4H-SiC (space group P63mc), Fe on Si's site, 4H polytype, hexagonal (h) Si site, charge -1, 5 unpaired electrons, no free-carrier scattering, 1e20 defects/cm³, averaged over directions
functional: r2SCAN + T-matrix and Boltzmann transport
remark: this method missed its lab check on dopants that give free carriers; the defect's scattering is probably a little low; leaves out scattering by the defect's spin or reorientation
lattice thermal conductivity reduction at 300 K: 47 %
increase in thermal resistivity at 300 K: 2.0 m K/kW

alpha-Al2O3, Ir incorporated on the Al sublattice, direction-averaged, at a neutral defect density of 1e20 cm^-3
functional: PBEsol (partly with r2SCAN force constants) + T-matrix and Boltzmann transport
remark: the same calculation in r2SCAN missed its lab check
lattice thermal conductivity reduction at 300 K: 34 %
increase in thermal resistivity at 300 K: 14 m K/kW

MgO (space group Fm-3m), As on Mg's site, charge +1, no free-carrier scattering, 1e20 defects/cm³
functional: r2SCAN + T-matrix and Boltzmann transport
remark: this method missed its lab check on dopants that give free carriers; the defect's scattering is probably a little low
lattice thermal conductivity reduction at 300 K: 20 %
increase in thermal resistivity at 300 K: 4.6 m K/kW

cubic diamond (C), substitutional Mo atom, defect charge +1, spin moment 1 μ_B, 1×10²⁰ defects per cm³, phonon-electron scattering not included
functional: PBEsol (partly with r2SCAN force constants) + T-matrix and Boltzmann transport
remark: the same calculation in r2SCAN missed its lab check on dopants that give free carriers; leaves out scattering by the defect's spin or reorientation; rough, as its electronic state depends on the k-points; sensitive to a small gap between the defect's levels
lattice thermal conductivity reduction at 300 K: 86 %
increase in thermal resistivity at 300 K: 2.7 m K/kW

ZnInGaO4 (space group R3m), P on O's site, ordered model, (3 Ga + 1 Zn)-coordinated O site, charge -1, no free-carrier scattering, 1e20 defects/cm³, averaged over directions
functional: HSE06 (partly with r2SCAN force constants) + T-matrix and Boltzmann transport
remark: the same calculation in r2SCAN missed its lab check on dopants that give free carriers; the defect's scattering is probably a little low; the real, disordered material conducts heat much less well; probably a little high, from the phonon mesh
lattice thermal conductivity reduction at 300 K: 34 %
increase in thermal resistivity at 300 K: 20 m K/kW